When the reaction CH3* + H* → CH4(g) (recombinative desorption) at two neighbouring rebonded atoms at a step's foot (Si-CH3 and Si-H) on otherwise clean Si(001)-2×1 with rebonded SB steps (4.73 nm² cell) is calculated with rev-vdW-DF2//r²SCAN+rVV10 (remark: r2SCAN+rVV10 missed its lab check on barriers; its electronic state is in doubt; other bonds change too; the steps were kept buckled, though a level form with spins is lower in some methods), the reverse barrier (from the adsorbed products) is 1.22 eV. We ran HSE06-D3(BJ)//r²SCAN+rVV10 on the reaction O-H* + SiMe3(NC4H8) → O-SiMe3* + pyrrolidine (first ligand exchange) on hydroxylated α-cristobalite SiO2(101) with 4.9 single silanols per nm² (1.63 nm² supercell) (remark: r2SCAN+rVV10 missed its lab check on barriers; a higher saddle may lie on the way; a lower path may exist; the by-product is still bonded) and found that its reverse barrier (from the adsorbed products) is 0.04 eV.